Computed values

Calculations on BeF4Mg (Cmcm, no. 63) with HSE06 yield a computed least direct gap of 9.78 eV.
With HSE06+D3, we obtain for BSe (R3m) a computed least direct gap of 3.87 eV, a computed band gap with spin-orbit coupling of 2.40 eV, a density of 4.82 g/cm³ and an energy above competing phases of 27 meV/atom.
With HSE06, we obtain for Al6As4O15 (P-1, no. 2) a computed least direct gap of 5.43 eV.
Calculations on HgSO4 (mercuric sulfate) (Cmcm, no. 63) with HSE06 yield a computed least direct gap of 3.59 eV, a density of 5.71 g/cm³ and an energy above competing phases of 10 meV/atom. Measurements on HgSO4 (Pmn21) find a density of 6.47 g/cm³.
Calculations on AgCsCuTaTe4 (Ama2, no. 40) with HSE06 yield a computed least direct gap of 1.97 eV and a computed band gap with spin-orbit coupling of 1.88 eV.
With HSE06, we obtain for CaPbSnTe3 (Imm2, no. 44) a computed least direct gap of 1.36 eV.
Calculations on CsVSe2 (P-1) with HSE06 yield a computed least direct gap of 1.82 eV.
Calculations on Be3N4W (P-43m, no. 215) with HSE06 yield a computed least direct gap of 4.51 eV, a computed band gap with spin-orbit coupling of 4.34 eV, a density of 6.25 g/cm³ and an energy above competing phases of 68 meV/atom.
With HSE06, we obtain for Al2GeSb4Zn (I-42m, no. 121) a computed least direct gap of 1.04 eV.
Calculations on InO (indium monoxide) (I4/mmm, no. 139) with HSE06 yield a computed least direct gap of 1.72 eV.
Calculations on CuTiNbO5 (P21) with HSE06 yield a computed least direct gap of 2.65 eV, a computed band gap with spin-orbit coupling of 2.50 eV, a density of 4.27 g/cm³ and an energy above competing phases of 11 meV/atom.
With HSE06, we obtain for Bi2I4O (P-1, no. 2) a computed least direct gap of 1.66 eV.
With r2SCAN+U, we obtain for CuLi2O4Ti (C2/m, no. 12) a computed least direct gap of 2.30 eV.
With HSE06, we obtain for BaCaN3Ta (C2/c, no. 15) a computed least direct gap of 2.65 eV.
With HSE06, we obtain for Si3O6At (C2/m) a computed least direct gap of 2.64 eV.
With r2SCAN+U, we obtain for Nb3MoO8 (Cm) a computed least direct gap of 0.38 eV.
Calculations on CdZnP4 (Pc) with HSE06 yield a computed least direct gap of 2.46 eV.
With HSE06, we obtain for ordered LuI0.5Br2.5 (Fdd2, no. 43) a computed least direct gap of 4.81 eV.
Calculations on CuP2 (copper diphosphide) (P2_1/c, no. 14) with HSE06 yield a computed least direct gap of 1.55 eV.
With HSE06, we obtain for SbAsTe3 (R3m) a computed least direct gap of 0.48 eV.
With HSE06, we obtain for Ca3Sb2 (Pnma) a computed least direct gap of 1.43 eV.
Calculations on In(OH)3 (R-3) with HSE06 yield a computed least direct gap of 4.76 eV. Measurements on In(OH)3 (Im-3) find a band gap of 5.17 eV.
Calculations on AlO6Y3 (Cmc2_1, no. 36) with HSE06 yield a computed least direct gap of 6.22 eV.
With HSE06, we obtain for ZnBe2N2 (R-3m) a computed least direct gap of 2.88 eV, a density of 4.17 g/cm³ and an energy above competing phases of 160 meV/atom.